DFT results

* diamond-cubic germanium, Te substitutional (Te_Ge), charge +1, 1 unpaired electron: HSE06 (remark: from a small supercell, whose images affect the defect strongly) Te self-force constant along the softest principal axis 7.8 eV/Å², on-site IFC of Te (intermediate axis) 7.8 eV/Å², largest eigenvalue of the on-site force-constant matrix of Te 8.0 eV/Å²